r²SCAN predicts that MgZn2O3 (P3m1) (+1.2% uniaxial strain along [11-20]) has a mean atomic volume of 11.8 Å3/atom.

GGA-PBEsol predicts that Fe3Co5 (Pmmm, No. 47) has a magnetization M of 2.07 Bohr magnetons per atom.